We ran r²SCAN on Mg3HfZr2N6 [C2/m] and found that its harmonic mean of the directional hole effective masses is 0.497 m0 and its ω_max(Γ) of the simulation cell is 648.1 cm-1.

We ran optB88-vdW on Rb2NbSeCl5 [I4mm] and found that its harmonic mean of the directional hole effective masses is 1.302 m0, its isotropic shear modulus μ (Hill approximation) is 9.69 GPa, its Hill-averaged Young's modulus is 24.91 GPa, its elastic stiffness coefficient c11 is 34.29 GPa and its elastic stiffness coefficient c12 is 8.31 GPa.

When ordered Ga2Te2.5S0.5 [Cm] is calculated with GGA-PBEsol, the harmonic mean of the directional hole effective masses is 0.266 m0, the isotropic shear modulus μ (Hill approximation) is 12.64 GPa, the Hill-averaged Young's modulus is 31.42 GPa, the ω_max(Γ) of the simulation cell is 337.7 cm-1, the mixing energy relative to Ga2S3 and Ga2Te3 in the I41md structure is -7.037 meV/atom and the Poisson's ratio ν_H in the Hill approximation is 0.243.

We ran TASK on Cu3NbS3Se [R3m] and found that its harmonic mean of the directional hole effective masses is 0.794 m0.